Calculated properties

According to r2SCAN meta-GGA, a S(O)-Sr(Hf) pair in monoclinic HfO₂ (P2₁/c) (minimum-energy configuration at every charge state) (remark: not checked against measurements) has a lowest eigenvalue of the elastic dipole tensor in charge state 0 (positive for lattice expansion) of 10.9 eV, an intermediate eigenvalue of the elastic dipole tensor in charge state 0 (positive for lattice expansion) of 23.8 eV and a largest eigenvalue of the defect force-dipole tensor at charge 0 (positive when the defect expands the lattice) of 31.4 eV.